The recoil ejection of ZnF from the surface of fluorinated wurtzite ZnO(0001), with 5.6 bridging F per nm² (outward normal kick, whole ZnF moiety with shared ligands, anchored by 3 Zn-O, 1 Zn-F and 2 F-Zn bonds, Zn 1.10 Å below the highest atom, 1.08 nm² cell, 0 K) was studied in HSE06 on r2SCAN geometries (remark: not checked against measurements), where its neutral ZnF removal energy at frozen geometry equals 8.56 eV. The recoil ejection of SiH3 from the surface of Si(110), with one H on each top Si atom, then modified (added H: 6.4 per nm²) (kick along the outward normal to the group SiH3 as a whole, which has 1 Si-Si bond to the surface and whose Si lies 1.36 Å below the highest atom, 1.25 nm² cell at 0 K) was studied in HSE06 on r2SCAN geometries (remark: the same calculation in r2SCAN missed its lab check on differences between elements' cohesive energies), where its neutral SiH₃ removal energy at frozen geometry equals 3.15 eV. The recoil ejection of HfCl from the surface of HCl-dosed hydroxylated monoclinic HfO₂(-111) slab with 2.3 terminal and 2.3 bridging OH nm⁻² and 0.8 HCl nm⁻² (T = 0 K, supercell area 1.31 nm², outward normal recoil of the whole HfCl species, with its Hf atom 2.41 Å deeper than the topmost atom and 6 Hf–O bonds to the surface) was studied in HSE06 on r2SCAN geometries (remark: not checked against measurements), where its neutral HfCl removal energy at frozen geometry equals 21.63 eV. The recoil ejection of Mo from the surface of (110)-oriented molybdenum with 1.2 × 10¹⁴ fluorine atoms/cm² added to its bare surface (outward kick perpendicular to the surface on the Mo atom (10 Mo-Mo plus 1 Mo-F surface bonds, 1.48 Å below the top atom), 0.84 nm² supercell at 0 K) was studied in r2SCAN (remark: this method missed its lab check on differences between elements' cohesive energies), where its rigid dissociation energy for loss of neutral Mo (no atoms relaxed) equals 7.00 eV. The recoil ejection of AlF from the surface of (111)-oriented aluminum with 4.8 × 10¹⁴ fluorine atoms/cm² added to its bare surface (kick along the outward normal to the group AlF as a whole with ligands that it shared with its neighbours, which has 8 Al-Al and 1 F-Al bonds to the surface and whose Al lies 4.36 Å below the highest atom, 0.83 nm² cell at 0 K) was studied in PBEsol on r2SCAN geometries (remark: the same calculation in r2SCAN missed its lab check on differences between elements' cohesive energies), where its neutral AlF removal energy at frozen geometry equals 5.00 eV. Within r2SCAN+rVV10 on r2SCAN geometries, the recoil ejection of GeF from the surface of initially bare Ge(100), with buckled dimers (p(2×2)), then modified (added HF: 3.1 per nm²) (kick along the outward normal to the group GeF as a whole, which has 3 Ge-Ge bonds to the surface and whose Ge lies 1.66 Å below the highest atom, 1.28 nm² cell at 0 K) (remark: the same calculation in r2SCAN missed its lab check on differences between elements' cohesive energies) is found to have a neutral GeF removal energy at frozen geometry of 5.23 eV. The recoil ejection of C from the surface of 4H-SiC(0001) with one H on each top Si atom (50° off-normal (outward) kick at a random open azimuth on the C atom 2.10 Å under the highest atom, 4-fold C-Si bonded to the surface, 0.98 nm² surface cell at 0 K) was studied in RPBE on r2SCAN geometries (remark: not checked against measurements), where its rigid dissociation energy for loss of neutral C (no atoms relaxed) equals 12.40 eV. The recoil ejection of F from the surface of initially bare MgO(100), then modified (O replaced by 2 F: 0.7 per nm²) (kick along the outward normal to the F atom, which has 2 F-Mg bonds to the surface and is outermost, 1.41 nm² cell at 0 K) was studied in HSE06 on r2SCAN geometries (remark: not checked against measurements), where its rigid dissociation energy for loss of neutral F (no atoms relaxed) equals 6.70 eV. Within RPBE on r2SCAN geometries, the recoil ejection of O from the surface of (111)-oriented copper with 6.1 × 10¹⁴ oxygen atoms/cm² added to its bare surface (oxygen at the very top of the slab, attached through 3 O–Cu bonds, recoiling perpendicularly outward, 0 K, 0.66 nm² cell) (remark: the same calculation in r2SCAN missed its lab check on differences between elements' cohesive energies) is found to have a rigid dissociation energy for loss of neutral O (no atoms relaxed) of 3.98 eV. Within PBEsol on r2SCAN geometries, the recoil ejection of H from the surface of Si0.5Ge0.5(100)-(2×1), with one H on each dimer atom, then modified (added HCl: 0.8 per nm²) (kick along the outward normal to the H atom, which has 1 H-Ge bond to the surface and lies 0.41 Å below the highest atom, 1.22 nm² cell at 0 K) (remark: not checked against measurements) is found to have a rigid dissociation energy for loss of neutral H (no atoms relaxed) of 3.17 eV. Within r2SCAN, the recoil ejection of AlF3 from the surface of fluorinated alpha-Al₂O₃ (0001) with 15.3 bridge-bonded F/nm² (kick along the outward normal to the entire AlF₃ group with the ligands it shares with neighbours, 3 Al–O and 3 F–Al surface bonds, Al 0.84 Å beneath the top atom, cell area 1.37 nm², 0 K) (remark: not checked against measurements) is found to have a neutral AlF₃ removal energy at frozen geometry of 9.10 eV. Within r2SCAN, the recoil ejection of H2O from the surface of HF-modified α-quartz SiO₂(0001) (initially bare, siloxane-bridged, 7.0 HF/nm²) (1.44 nm² cell at 0 K, H₂O (no covalent bonds to the surface, O 0.60 Å under the highest atom) kicked as a whole along the outward normal) (remark: not checked against measurements) is found to have a neutral H₂O removal energy at frozen geometry of 0.80 eV. Within RPBE on r2SCAN geometries, the recoil ejection of O from the surface of rearranged form of fluorinated β-Ga2O3(010), with terminal F and bridging F (25° off-normal (outward) kick at a random open azimuth on the O atom 1.75 Å under the highest atom, 3-fold O-Ga bonded to the surface, 1.37 nm² surface cell at 0 K) (remark: not checked against measurements) is found to have a rigid dissociation energy for loss of neutral O (no atoms relaxed) of 7.02 eV. The recoil ejection of RuO from the surface of (0001)-oriented ruthenium with 1.3 × 10¹⁴ oxygen atoms/cm² added to its bare surface (kick along the outward normal to the group RuO as a whole with ligands that it shared with its neighbours, which has 9 Ru-Ru and 2 O-Ru bonds to the surface and whose Ru lies 1.09 Å below the highest atom, 0.76 nm² cell at 0 K) was studied in PBEsol on r2SCAN geometries (remark: the same calculation in r2SCAN missed its lab check on differences between elements' cohesive energies), where its neutral RuO removal energy at frozen geometry equals 11.29 eV. Within RPBE on r2SCAN geometries, the recoil ejection of InF from the surface of fluorinated bixbyite-type In₂O₃(111) with a bridging F density of 3.4 nm⁻² (outward normal kick, whole InF moiety with shared ligands, anchored by 3 In-O, 2 In-F and 2 F-In bonds, In 1.50 Å below the highest atom, 1.78 nm² cell, 0 K) (remark: not checked against measurements) is found to have a neutral InF removal energy at frozen geometry of 7.45 eV. The recoil ejection of As from the surface of initially bare GaAs(110), then modified (added Cl: 3.0 per nm²) (kick along the outward normal to the As atom, which has 2 As-Ga and 1 As-As bonds to the surface and lies 0.50 Å below the highest atom, 1.35 nm² cell at 0 K) was studied in r2SCAN (remark: not checked against measurements), where its rigid dissociation energy for loss of neutral As (no atoms relaxed) equals 5.10 eV.